Computed values

With DFT-r2SCAN, we obtain for LiScTa (P6₃/mmc) a calculated band gap of 0.00 eV. With HSE06@PBE, we obtain for Si₂GeO₆ (C2) (-1.5% biaxial strain parallel to (001)) a calculated band gap of 6.53 eV. With DFT (LDA), we obtain for TiO₂ (Pnma) (-4.5% biaxial strain parallel to (001), zero out-of-plane strain) a calculated band gap of 3.09 eV. Measurements on unstrained TiO2 (phase not stated) find a band gap of 3.0 eV (bulk). Calculations on Sr₂TiRuO₆ (P4/mmm) (at 1.5 GPa) with DFT-HSE06 yield a calculated band gap of 0.00 eV. With DFT-r2SCAN, we obtain for GeScInS₄ (R3m) a calculated band gap of 0.41 eV. Calculations on LiMg₆InO₈ (P4/mmm) (-0.75% biaxial strain parallel to (110)) with DFT-PBE yield a calculated band gap of 2.27 eV. Calculations on trigonal Te (P3221) with AM05 (remark: doubtful: so small a gap may close between the k-points) yield a calculated band gap of 0.06 eV. In experiments on it, the band gap is 0.34 eV (300 K). With PBE0@PBE, we obtain for Sb₂Se₃ (Pnma) (+2% biaxial strain parallel to (100), zero out-of-plane strain) a calculated band gap of 1.92 eV. In the lab, unstrained Sb2Se3 (Pnma) shows a band gap of 1.15 eV. Calculations on Sb₂Ga₂P₃As (Pm) with DFT-r2SCAN yield a calculated band gap of 0.31 eV. Calculations on B₄N₃Sb (Amm2) with r²SCAN+rVV10 yield a calculated band gap of 0.00 eV. With DFT-r2SCAN, we obtain for ThAu2Ge2 (P4/nmm) a calculated band gap of 0.00 eV. With DFT-PBEsol, we obtain for ScTaO4 (Pc) (-2% biaxial strain in the (010) plane) a calculated band gap of 3.11 eV.